near-interface Al_In plus H in an a-Al2O3/a-In3GaZn2O8 stack, within non-crystalline In3GaZn2O8, 6.6 Å from interface no. 1 by r²SCAN (remark: one site in one model; one charge is only metastable; the glass itself may hold the carrier; includes a wider rearrangement of the stack; the same calculation in HSE06 missed its lab check) → (+3/+1) charge transition level above the VBM of amorphous In3GaZn2O8 -0.34 eV
near-interfacial V_O in an amorphous HfO2/In3GaZn2O8 bilayer, both layers amorphous, a-HfO2 side, 0.1 Å from interface 1, local coordination 2 Hf + 1 Zn by TASK (remark: one site in one model; one charge is only metastable; not converged with the cell's size; a lower structure may be missing; the same calculation in HSE06 missed its lab check) → (+2/0) charge transition level above the VBM of amorphous In3GaZn2O8 2.73 eV